Calculated properties

Compound  Case  Method  Remark  Segregation energy from the film's middle (negative if favorable) [eV per Hf]
free-standing 6-cation-layer film of hexagonal P-3m1 La2O3 with (0001) faces  indexed on a 3.9 × 3.9 × 6.1 Å cell, 2×2 cell, bare, doped with 1 Hf for La and 1 N for O per 53 Å² cell, dopants in the outermost cation layer  r2SCAN+rVV10  this method missed its lab check; includes a lasting rearrangement of the host  -0.554